DFT results

hexagonal MgS in P6₃/mmc | DFT-r2SCAN | density: 2.22 g/cm³ | energy above competing phases: 48 meV/atom | cohesive energy: 3.96 eV/atom; vs experiment: MgS (Fm-3m): density = 2.68 g/cm³ (pycnometry), cohesive energy = 185 kcal/mol (298 K)
triclinic Hg₃O₆W in P-1 | r2SCAN+rVV10 | density: 9.87 g/cm³ | energy above competing phases: 56 meV/atom | cohesive energy: 3.94 eV/atom
rhombohedral As₂CaCu₂Mg in R-3m | DFT-r2SCAN | density: 5.01 g/cm³ | energy above competing phases: 27 meV/atom | cohesive energy: 3.58 eV/atom
monoclinic KPrS₄Si in P2₁ | DFT-r2SCAN | density: 3.07 g/cm³ | energy above competing phases: -53 meV/atom; vs experiment: KPrS4Si (monoclinic): density = 3.161 g/cm³ (single crystal, X-ray density)
AuAsF6 in R-3m | DFT-r2SCAN | density: 6.18 g/cm³ | energy above competing phases: 49 meV/atom | cohesive energy: 3.25 eV/atom
trigonal Br₆CdRu in P312 | r2SCAN+rVV10 | density: 4.95 g/cm³ | cohesive energy: 2.71 eV/atom
SrZrN2 in R-3m | DFT-r2SCAN | density: 5.89 g/cm³ | cohesive energy: 5.83 eV/atom
Nb2Br7F3 in P-1 | r2SCAN+rVV10 | density: 3.78 g/cm³ | energy above competing phases: 18 meV/atom | cohesive energy: 3.91 eV/atom
UO2(OH)2·H2O in Ama2 | r2SCAN+rVV10 | density: 4.13 g/cm³ | cohesive energy: 4.86 eV/atom; vs experiment: UO3(H2O)2 (schoepite, Pbca): density = 4.83 g/cm³ (X-ray density)
Ce2Ni3RuAl2 in P3m1 | DFT-r2SCAN | density: 7.46 g/cm³ | energy above competing phases: 121 meV/atom | cohesive energy: 4.88 eV/atom | states at Fermi level: 0.84 per eV per atom
hexagonal EuZn₅ in P6/mmm | DFT-r2SCAN | density: 7.57 g/cm³ | cohesive energy: 1.88 eV/atom | states at Fermi level: 0.47 per eV per atom
C40 Si₂Ti | DFT-r2SCAN | density: 4.12 g/cm³ | energy above competing phases: 39 meV/atom | states at Fermi level: 0.39 per eV per atom; vs experiment: Si2Ti (Fddd): density = 4.043 g/cm³